Simulation summary

Task: estimate the r2SCAN+rVV10 result for hydroxylated monoclinic ZrO2(001), with 7.5 bridging OH per nm², after adsorbing 1.9 HF per nm² (1.07 nm² cell).
Answer: initial-state mean Bader charge of the surface zirconium atoms that go on to bond 1 added F 2.65 e, final-state mean Bader charge of surface zirconium bonded to 1 added F 2.74 e, pre-modification average Zr–O back-bond distance (bonds that remain unbroken) at surface Zr sites that bind 1 added F 2.110 Å and mean interatomic distance along intact Zr–O back bonds in the modified surface, for surface Zr binding 1 added F 2.166 Å

Task: estimate the r2SCAN+rVV10 result for Ruddlesden-Popper Sr4Ti3O10 with 2 Pb for Sr in 2 formula units (lowest arrangement found, stress-free, space group P-1, the ideal Ruddlesden-Popper cell's axes a ≤ b) (remark: not checked against measurements).
Answer: cell length a 3.888 Å, b lattice parameter 3.916 Å, lattice constant c 28.287 Å, volume per formula unit 215.23 Å^3, mean interoctahedral B–X–B bond angle 172.7 degrees and maximum absolute deviation of the lattice angles α, β, γ from 90° 1.6 degrees

Task: estimate the HSE06 result for C substituting for O, with F added, near the a-SiO₂/a-InGaZnO₄ interface (1.7 angstroms inside the InGaZnO₄ (amorphous) from interface 1) (remark: one site in one model; shallow levels aren't counted; includes a wider rearrangement of the stack).
Answer: most stable charge state over the full EF range of the a-InGaZnO₄ bandgap 5 e

Task: estimate the LAK on r2SCAN geometries result for an O atom (bonded to 1 Ga and 2 Zn at 1.80 to 1.94 Å) in amorphous Ga-Zn-O with Ga:Zn = 1:1 (defect-free, melt-quenched sample 8) (remark: such values missed their lab check; a learned potential made the glass).
Answer: electric quadrupole coupling constant C_Q of the O-17 nucleus 3.76 MHz

Task: estimate the rev-vdW-DF2//r2SCAN+rVV10 result for the etch step (*O)Si(CH3)3 + HF(g) + MeOH(g) → (*O)SiF(CH3)2 + CH3OH(g) + CH4(g) (HF replacing CH3, with MeOH as the proton's relay) on silylated alpha-cristobalite SiO₂ (101) surface, 2.4 O-SiMe3 and 2.4 OH per square nanometer (1.63 nm² slab cell) (remark: r2SCAN+rVV10 missed its lab check on barriers).
Answer: activation energy Ea, referenced to the adsorbed state 2.19 eV, TS energy relative to separated reactants 0.92 eV and Ea,rev (from the adsorbed products) 3.52 eV

Q: What does PBEsol ΔSCF on r2SCAN+rVV10 geometries give for a Cl atom (bonded to Ga of the surface) of reacted Si2Cl6 (split into Cl5Si2 (on As) and Cl (on Ga)) on clean GaAs(110) (surface coverage 0.74 nm⁻²) (remark: its lab check passed, but had no case like this; other products may be lower)?
A: The binding energy Eb of the chlorine 2p3/2 level with respect to the vacuum level of the surface without adsorbates (calibrated to one measured line) is 202.93 eV.

Task: estimate the r2SCAN+rVV10 result for one Sr atom on free-standing graphene with a six-atom hole (one ring) whose 6 rim atoms each carry one F (at the transition state for passing through).
Answer: energy penalty for distorting the sheet 3.70 eV

Q: What does ωB97X-D3(BJ) give for the gas-phase conversion of WO₂Cl₂ to WO₂(SiCl₃)Cl via silylation by Si₂Cl₆ with release of SiCl₄?
A: The length of the new tungsten–silicon bond in the first reaction product is 2.54 Å, the W-Si Mayer BO (bond formed, product 1) is 0.86, the Hirshfeld charge of W in the first product is 0.67 e, the length of the newly formed Si–Cl bond in the second product is 2.02 Å, the Si-Cl Mayer BO (bond formed, product 2) is 1.25 and the Hirshfeld atomic charge of Si in the second reaction product is 0.34 e.